According to ωB97M-V/SMD//B3LYP-D4, HF2⁻ attack on SiH(SiH3)2-H (a cluster representing silicon) with Si–H cleavage in water (no further explicit waters, etchant at 1 mol/L, associative path) (remark: this method missed its lab check; with so few waters the separated reactants lie too high, so the etchant seems too reactive) has a Gibbs free energy of the reactant complex relative to the separated reactants at 25 °C of 23.1 kJ/mol, a first transition-state free energy referenced to the reactants at infinite separation (silicon–fluorine bond formation, 25 °C) of 75.1 kJ/mol, a relative Gibbs energy of the intermediate adduct (25 °C, separated reactants taken as zero) of 50.1 kJ/mol, a free energy of the Si–H cleavage/H-transfer transition state TS2 at 25 °C relative to the reactants at infinite separation of 65.2 kJ/mol and a ΔG of the product complex vs. separated reactants (25 °C) of -61.0 kJ/mol.